When antisite carbon on the silicon sublattice neighboring the silicon vacancy in 4H-SiC (P6_3mc) (4H polytype, charge -3, spin 1/2, on the hexagonal site of Si and the quasi-cubic site of Si, about Cs symmetry, nucleus: C with 1 C at 1.69 Å and 3 Si at 1.92 to 1.95 Å, 2.74 Å from the atom with the most spin) is calculated with HSE06, the principal ¹³C hyperfine coupling constant of smallest magnitude is 19.2 MHz, the middle principal component of the carbon-13 HFC tensor (ordered by magnitude) is 20.0 MHz, the principal ¹³C hyperfine coupling constant of largest magnitude is 32.8 MHz and the core contribution to A_iso(¹³C) is -4.50 MHz.